Simulation summary

Q: What does TM give for the Cl$_\text{F}$ defect in silver fluoride (AgF$_{3}$) (space group Im-3) (1 out of 24)?
A: The average DOS within approximately ±0.4 eV of the Fermi level is 0.289 states/eV per atom.

Q: What does HSE06 give for the (110) surface of Ti2Mo2Rh (space group I4/mmm) (6.6 Å film)?
A: The calculated VBM–CBM gap is 0.00 eV.

Q: What does TM give for a (010)-oriented film of intermetallic LaCo$_{2}$Zn$_{5}$ (around 7 Å in thickness, indices relative to the ordered structure's axes, outermost Zn exchanged for Cd)?
A: The average DOS within approximately ±0.2 eV of the Fermi level is 0.635 states/eV per atom.

Q: What does SCAN+rVV10 give for intermetallic Ru$_{7}$Ir$_{3}$ (space group P-6m2) (remark: doubtful: it includes the strain energy of another functional's geometry)?
A: The heat of formation is 0.01 eV per atom.

Q: What does MS-PBEl give for intermetallic ZrIrCoZn(110) (space group F-43m) (film 6.5 angstroms in thickness)?
A: The average DOS within approximately ±0.2 eV of the Fermi level is 0.877 states/eV per atom.

Task: estimate the HISS result for lutetium cobalt germanide (LuCo$_{2}$Ge$_{2}$) (space group I4/mmm).
Answer: average DOS within approximately ±0.2 eV of the Fermi level 0.202 states/eV per atom

Q: What does LDA give for a (110) film of AgBSe2 (about 8 Å thick (on the ordered crystal's own axes))?
A: The valence band maximum below the vacuum level is 5.44 eV.

Q: What does r²SCAN+D4 give for the neutral V$_\text{S}$ defect in Cd$_{2}$OS (space group Pnma) (32-site supercell, all Δμ = 0 relative to the elemental phases)?
A: The defect formation energy is 2.44 eV.